DFT results

1. GaSb, defect pair of a Ga-on-Sb antisite and a missing Sb atom: HSE06 (remark: Ga_Sb–v_Sb can rearrange into a lower defect; v_Sb can rearrange into a lower defect) binding energy Eb (Fermi energy at mid-gap, energy cost of separating the pair) 0.67 eV
2. m-ZrO2, defect pair of a Mg-on-Zr substitution and a missing O atom: HSE06 binding energy Eb ((Mg_Zr-v_O)[0] formed from Mg_Zr[2-] + v_O[2+], energy cost of separating the pair) 1.54 eV, binding energy Eb ((Mg_Zr-v_O)[1-] formed from Mg_Zr[2-] + v_O[1+], energy cost of separating the pair) 0.87 eV, binding energy Eb ((Mg_Zr-v_O)[2-] formed from Mg_Zr[2-] + v_O[0], energy cost of separating the pair) 0.03 eV
3. rutile GeO2 (P42/mnm), Al on Ge's site next to Ga on Ge's site: HSE06 (remark: the host may rearrange around Al_Ge–Ga_Ge(+1)) binding energy Eb (Fermi energy at the valence band edge, energy cost of separating the pair) 0.28 eV
4. ZnGaInO4 (P2/m, No. 10), defect pair of a F-on-O substitution and a Mg-on-Zn substitution, chemically ordered alloy: HSE06 binding energy Eb (Fermi energy at the valence band edge, energy cost of separating the pair) 0.08 eV, binding energy Eb (Fermi energy at mid-gap, energy cost of separating the pair) 0.08 eV, binding energy Eb (Fermi energy at the conduction band edge, energy cost of separating the pair) 0.08 eV, binding energy Eb (neutral defects, energy cost of separating the pair) 0.08 eV